When BiTh2N2 (No. 139) is calculated with r²SCAN, the total magnetic moment per atom is 0.00 μB per atom.

We ran r²SCAN on Ti3TaAl2C2 (P3m1) and found that its total magnetic moment per atom is 0.00 μB per atom.

We ran HSE on AgMnAs2O7 (No. 1) and found that its total magnetic moment per atom is 0.00 μB per atom.

We ran r²SCAN on HfAs2 (Pnma) and found that its total magnetic moment per atom is 0.00 μB per atom.

When Ti9C2N4 (No. 165) is calculated with r²SCAN, the total magnetic moment per atom is 0.00 μB per atom.

We ran r2SCAN+rVV10 on GaTeCl (No. 58) and found that its total magnetic moment per atom is 0.00 μB per atom.

We ran r2SCAN+rVV10 on C2H6SeSCl2 (No. 8) and found that its total magnetic moment per atom is 0.00 μB per atom.

We ran r²SCAN on GdFeAl4 (No. 11) and found that its total magnetic moment per atom is 0.00 μB per atom.

We ran r2SCAN+rVV10 on SbAs3Te6 (No. 8) and found that its total magnetic moment per atom is 0.00 μB per atom.

We ran r²SCAN on Na2MgSnSe4 (I-4) and found that its total magnetic moment per atom is 0.00 μB per atom.

When KMgP (P63/mmc) is calculated with r²SCAN, the total magnetic moment per atom is 0.00 μB per atom.

When CaTi2SnO6 (No. 26) is calculated with r²SCAN, the total magnetic moment per atom is 0.00 μB per atom.

Experiment gives Co2NbGa (Fm-3m) a saturation moment per atom of 0.347 μB (L2_1). We ran r2SCAN+rVV10 on Co2NbGa (Fm-3m) and found that its total magnetic moment per atom is 0.50 μB per atom.

When Ba6Au3In (No. 38) is calculated with r²SCAN, the total magnetic moment per atom is 0.00 μB per atom.

When MnFe2Al3 (P4/mmm) is calculated with GGA-PBEsol, the total magnetic moment per atom is 0.16 μB per atom.

We ran LDA on V5P2N (No. 55) and found that its total magnetic moment per atom is 0.00 μB per atom.

We ran r²SCAN on La3Ga3Al2SnO14 (No. 150) and found that its total magnetic moment per atom is 0.00 μB per atom.

When Zr3Ni4Si4 (Immm) is calculated with r²SCAN, the total magnetic moment per atom is 0.00 μB per atom.

When Mn3Zn11 (No. 71) is calculated with r²SCAN (remark: the magnetic order is undecided), the total magnetic moment per atom is 0.00 μB per atom.

When TiCo5 (No. 65) is calculated with r²SCAN, the total magnetic moment per atom is 1.15 μB per atom.

We ran HSEsol on BiSbTe (No. 156) and found that its total magnetic moment per atom is 0.00 μB per atom.

We ran r²SCAN on Ca2ZrF8 (No. 121) and found that its total magnetic moment per atom is 0.00 μB per atom.

We ran r2SCAN+U on BiNiO(AsO4) (No. 2) and found that its total magnetic moment per atom is 0.00 μB per atom.

When CuNi2O4 (No. 227) is calculated with r²SCAN, the total magnetic moment per atom is 0.14 μB per atom.

When La5V2O12 (No. 12) is calculated with HSE (remark: the magnetic order is undecided), the total magnetic moment per atom is 0.00 μB per atom.

When pyrochlore Bi2Pt2O7 is calculated with HSE, the total magnetic moment per atom is 0.00 μB per atom.

We ran r²SCAN on Tl2CoF4 (No. 139) and found that its total magnetic moment per atom is 0.00 μB per atom.

When Rb3HTe (No. 221) is calculated with r2SCAN+rVV10, the total magnetic moment per atom is 0.00 μB per atom.

When InNbO3 (No. 148) is calculated with r²SCAN, the total magnetic moment per atom is 0.00 μB per atom.

We ran r²SCAN on B2 TiOs and found that its total magnetic moment per atom is 0.00 μB per atom.

We ran r²SCAN on spinel CdAl2O4 and found that its total magnetic moment per atom is 0.00 μB per atom.

When cubic SrF2 (No. 225) is calculated with r²SCAN, the total magnetic moment per atom is 0.00 μB per atom.